First-principles data

With r²SCAN, we obtain for an O atom (bonded to 1 In and 2 Zn at 1.92 to 2.12 Å) in non-crystalline In-Zn oxide of metal composition In:Zn = 1:5 (defect-free, quenched sample 1) (remark: such values missed their lab check; a learned potential made the glass) a ¹⁷O quadrupole coupling C_Q (eQV_zz/h) of 3.50 MHz and an EFG asymmetry parameter η of 0.89. Calculations on the band of the O-H stretch of hydrogen-bonded OH bonded to Si (12 modes per cell) on 4H-SiC(0001), with one OH on each top Si atom (1.0 nm² cell) with rev-vdW-DF2 (remark: an idealized termination) yield an average length of the stretching bonds of 0.983 Å. With r²SCAN+rVV10, we obtain for one Rh atom on free-standing monolayer 1H-WS2 with two neighbouring S vacancies in the upper face (remark: not checked against measurements) a top-to-bottom penetration barrier (Eb) from the as-landed adsorbed state of 3.90 eV and a permeation barrier through the sheet from the lower side, relative to the adsorption site where the atom lands of 1.90 eV. With rev-vdW-DF2//r²SCAN+rVV10, we obtain for EtSH adsorbed on hydroxylated bixbyite Y2O3(111), with 3.1 bridging OH per nm² (coverage 0.52 per nm², reacted: split into C2H5S (on Y) and H (on O), 1 S-H bond opened) (remark: not checked against measurements; other products may be lower) an E_ads for reactive adsorption from the gas phase (negative if exothermic) of -1.75 eV. With r²SCAN, we obtain for Hf0.5Zr0.5O2:Ga,F (Pbcn, Ga cation fraction 3.12%, F anion fraction 1.56%) (stress-free, one quasi-random Zr16Hf15GaO63F cell) (remark: not checked against measurements) a ΔE relative to the polar Pca2_1 phase of 38.8 meV per formula unit. Calculations on LuPdAl intermetallic in P-62m, No. 189 with GGA-PBEsol (remark: not checked against measurements; the lattice has imaginary phonons at 295 K in one or more functionals) yield a λe-ph of 0.413, a transport electron-phonon coupling constant λtr along a of 0.440, a transport EPC constant λtr (c axis) of 0.525 and an ω_log of 11.6 meV. With HSE06-D3(BJ)//r²SCAN+rVV10, we obtain for the reaction O-H* + InMe3 → O-InMe2* + CH4 (first ligand exchange) on α-cristobalite SiO2(101) with 4.9 single Si-OH groups per nm² (1.63 nm² cell) (remark: r2SCAN+rVV10 missed its lab check on barriers) an energy barrier measured from the adsorbed state of 0.68 eV, a ΔE‡ measured from the infinitely separated reactants of -0.22 eV, a backward barrier from the adsorbed products of 1.76 eV and an Ea,overall incl. desorption (largest energy increase from any state to a later one) of 0.68 eV. With r²SCAN on r²SCAN+rVV10 geometries, we obtain for intact adsorbed BCl3 on clean TiN(100) slab (coverage 0.86 per nm²) a Φ (with adsorbate) of 3.58 eV.